DFT results

According to r2SCAN+rVV10, a freestanding Hf0.5Zr0.5O2 membrane with (100) faces and 12 cation layers, derived from the tetragonal P42/nmc polymorph (indexing cell: 3.6 × 3.6 × 5.2 Å, cation order: alternating Hf/Zr planes, adsorbates: none) (remark: not checked against measurements; it may have no barrier to the lower form; only metastable) has a bond length averaged over cation layer 1 counting inward from the surface with the higher vacuum level E_vac of 2.118 Å, a bond length averaged over cation layer 2 counting inward from the surface with the higher vacuum level E_vac of 2.135 Å, a bond length averaged over cation layer 3 counting inward from the surface with the higher vacuum level E_vac of 2.169 Å, a bond length averaged over cation layer 4 counting inward from the surface with the higher vacuum level E_vac of 2.151 Å, a bond length averaged over cation layer 5 counting inward from the surface with the higher vacuum level E_vac of 2.158 Å and a bond length averaged over cation layer 6 counting inward from the surface with the higher vacuum level E_vac of 2.146 Å.
According to r2SCAN+rVV10, an m-ZrO2 (100) slab in vacuum (P21/c, 6 cation layers) (2 N substituted for 3 O, 1× per 28 Å² surface cell on each side) (remark: not checked against measurements) has a layer-averaged bond length for cation layer 1 (layer 1 outermost, both faces averaged) of 2.057 Å, a layer-averaged bond length for cation layer 2 (layer 1 outermost, both faces averaged) of 2.161 Å and a layer-averaged bond length for cation layer 3 (layer 1 outermost, both faces averaged) of 2.143 Å.
According to r2SCAN+rVV10, a free-standing (001) film of 4 cation layers cut from polar orthorhombic (Pca21) HfO2 (polar axis c, with 2 H2O taken up on each face per 26 Å² cell) (remark: not checked against measurements; it may have no barrier to the lower form; only metastable) has a bond length averaged over cation layer 1 counting inward from the face toward which the polarization points of 2.123 Å, a bond length averaged over cation layer 2 counting inward from the face toward which the polarization points of 2.123 Å, a bond length averaged over cation layer 3 counting inward from the face toward which the polarization points of 2.114 Å and a bond length averaged over cation layer 4 counting inward from the face toward which the polarization points of 2.120 Å.